According to HSE06 hybrid DFT, Fe on In's site in bixbyite In2O3 (Ia-3) (charge +1, spin 2, on the In site with 6 O at a mean 2.19 Å, about C2 symmetry, nucleus: In with 6 O at 2.16 to 2.32 Å, 3.81 Å from the atom with the most spin, mean of 2 alike) has a quadrupole coupling eQVzz/h of ¹¹⁵In of 187 MHz, a field-gradient asymmetry η of 0.47, a net spin on the atom (in its Voronoi cell) of 0.003 electrons, a net s spin on the atom (in its PAW sphere) of 0.002 electrons and a net p spin on the atom (in its PAW sphere) of 0.002 electrons. According to PBEsol on HSE06 geometries, the P_{O} defect in InGaZnO4 (P2/m) (Ga and Zn ordered in rows, charge 0, spin 1/2, on the O site with 2 Ga and 2 Zn at a mean 2.03 Å, about Cs symmetry, nucleus: In with 6 O at 2.13 to 2.24 Å, 3.44 Å from the atom with the most spin) (remark: this charge is never the stable one) has a quadrupole coupling eQVzz/h of ¹¹⁵In of 162 MHz and a net spin on the atom (in its Voronoi cell) of 0.002 electrons.